First-principles data

LDA predicts that tetragonal Zr$_{2}$LaKO$_{6}$ in I$\bar{4}$2m, tetragonal (remark: doubtful: it includes the strain energy of another functional's geometry) has a formation energy of -3.5 eV atom⁻¹.
PBE gives Pb4SSeTe2 in Pmm2 a formation energy of -0.5 eV atom⁻¹.
SevenNet-l3i5 (machine-learned potential) gives rhombohedral SnHgCo$_{6}$ in R$\bar{3}$m, rhombohedral a formation energy of 0.2 eV atom⁻¹.
PBE gives orthorhombic SnGaCuAg$_{5}$ in Pmm2, orthorhombic a formation energy of 0.0 eV atom⁻¹.
r2SCAN gives GaAl3P3As in Pmm2 (remark: doubtful: it includes the strain energy of another functional's geometry) a formation energy of -0.7 eV atom⁻¹.
r²SCAN+D3(BJ) gives AuSe3 in P4/mmm (remark: doubtful: it includes the strain energy of another functional's geometry) a formation energy of 0.1 eV atom⁻¹.
PBE gives tetragonal Al$_{2}$BiLa$_{3}$O$_{9}$ in P4/mmm, tetragonal a formation energy of -2.6 eV atom⁻¹.
LDA predicts that rhombohedral CdSnSSe in R3m, rhombohedral has a formation energy of -0.5 eV atom⁻¹.
PET-OMat-S (machine-learned potential) gives Ti2Si3C3Sn2 in R3m a formation energy of 0.3 eV atom⁻¹.
PBEsol gives rhombohedral ordered Ge$_{0.9}$Si$_{0.1}$ in R3m, rhombohedral a formation energy of 0.0 eV atom⁻¹.
PBE gives hexagonal BiCu$_{2}$Sb in P$\bar{6}$m2, hexagonal a formation energy of 0.1 eV atom⁻¹.
PBE gives orthorhombic Ta$_{2}$O$_{5}$ (tantalum pentoxide) in Pmmn, orthorhombic a formation energy of -2.9 eV atom⁻¹. When Ta2O5 (phase not stated) is measured, the formation enthalpy is -2100 kJ/mol (298 K).
PW91 predicts that tetragonal Hg$_{2}$LiSi$_{2}$ in P4/mbm, tetragonal has a formation energy of 0.2 eV atom⁻¹.
PBEsol+D3(BJ) gives monoclinic BiSb$_{3}$SeTe$_{5}$ in Cm, monoclinic (remark: doubtful: it includes the strain energy of another functional's geometry) a formation energy of -0.1 eV atom⁻¹.
PBEsol gives monoclinic Al$_{6}$MgAuHf$_{4}$ in C2/m, monoclinic a formation energy of -0.4 eV atom⁻¹.
TPSS predicts that tetragonal MoLi$_{5}$NAs$_{2}$ in P4/mmm, tetragonal has a formation energy of -0.5 eV atom⁻¹.
PBE gives orthorhombic SnSi$_{5}$Ge$_{6}$ in Pmm2, orthorhombic (remark: doubtful: it includes the strain energy of another functional's geometry) a formation energy of 0.1 eV atom⁻¹.
PBE+D3 predicts that Li2Be2CSe in P4mm (remark: doubtful: it includes the strain energy of another functional's geometry) has a formation energy of -0.4 eV atom⁻¹.
PBEsol predicts that monoclinic PdPt$_{7}$GeSi$_{7}$ in Pm, monoclinic has a formation energy of -0.7 eV atom⁻¹.
LDA gives monoclinic Zn$_{3}$GeO$_{4}$ in Cm, monoclinic (remark: doubtful: it includes the strain energy of another functional's geometry) a formation energy of -1.3 eV atom⁻¹.
PBEsol predicts that BaTiS3 in P4mm has a formation energy of -1.7 eV atom⁻¹.
PBEsol gives orthorhombic SnZr$_{2}$HfO$_{8}$ in C222, orthorhombic a formation energy of -3.0 eV atom⁻¹.
PBEsol gives trigonal Al$_{2}$GeGa$_{5}$ in P3m1, trigonal a formation energy of 0.2 eV atom⁻¹.
PBE+U gives Gd2NiAs2 in P63/mmc a formation energy of -1.2 eV atom⁻¹.
PBE gives PbTiO2Se in P4/mmm a formation energy of -1.6 eV atom⁻¹.
PBEsol predicts that a 2D sheet of MoSeTe has a formation energy of -0.3 eV atom⁻¹.
LDA gives monoclinic SnGeSi$_{2}$O$_{8}$ in Pm, monoclinic a formation energy of -2.4 eV atom⁻¹.
SevenNet-l3i5 (machine-learned potential) predicts that monoclinic NiCo$_{2}$RuSi$_{8}$ in P2/m, monoclinic has a formation energy of -0.4 eV atom⁻¹.
vdW-DF2 gives orthorhombic ZrHfSr$_{2}$O$_{6}$ in Pmna, orthorhombic a formation energy of -3.8 eV atom⁻¹.
WC predicts that tetragonal Ni$_{3}$Pt$_{3}$FeMn in P4mm, tetragonal (remark: doubtful: it includes the strain energy of another functional's geometry) has a formation energy of -0.2 eV atom⁻¹.
LDA gives cubic zirconium carbide a formation energy of -0.9 eV atom⁻¹. In the lab, it shows a formation enthalpy of -197 kJ/mol (cubic).
PBEsol predicts that hexagonal SnC (tin carbide) in P6$_{3}$mc, hexagonal has a formation energy of 0.7 eV atom⁻¹.